First-principles data

NbRu2Al (space group Fm-3m), As substituting for Al, 1 in 8 / TASK / density of states within about 0.4 eV of the Fermi energy: 0.531 states/eV per atom
Pd3Co3Fe2(11-20) surface (space group P3m1), 6.6 Å thin film / PBEsol / vacuum work function: 4.58 eV
CeTeCl, (001)-cut slab, approximately 8 Å thick / TASK / vacuum work function: 4.94 eV
Sc2Te3 (space group R-3c) / PBEsol / K_0: 52 GPa
AgCu5 (space group Cmmm) / r2SCAN / atomic volume: 12.4 A^3/atom
WV3Zr2 (space group R-3m), niobium-for-zirconium substitution, with 12.5% niobium / MGGAC / density of states within about 0.4 eV of the Fermi energy: 1.362 states/eV per atom
W5Mo4, (100) film, about 9 Å thick, with Ta for the outermost W / HSEsol+SOC / vacuum work function: 4.16 eV
Sn5Te7 (space group P-3m1) / rev-vdW-DF2 / density of states within about 0.4 eV of the Fermi energy: 0.528 states/eV per atom